monoclinic HfO2 (#14), Ag interstitial, lowest formation energy configuration for each q by r2SCAN (remark: not checked against measurements) -> relaxation volume in charge state +3 with the Fermi level at the valence band maximum 12.2 Å^3, relaxation volume in charge state +3 with the Fermi level at the conduction band minimum 14.8 Å^3, dΔE_f/dε for (001) in-plane biaxial strain (positive in tension), q = +3, εF = 0 at the VBM -211 meV/%, dE_f/dε (uniaxial stress ∥ [100], tensile ε > 0, q = +3, EF = E_VBM) -43 meV/%
F at the Σ17 (530)[001] symmetric tilt grain boundary in bcc Mo, one solute atom per 0.87 nm² by RPBE (remark: only its sign in r2SCAN was checked against measurements) -> free-surface minus interface segregation energy per solute atom (Rice-Wang, negative = embrittling), with the most stable site on either fracture surface -3.49 eV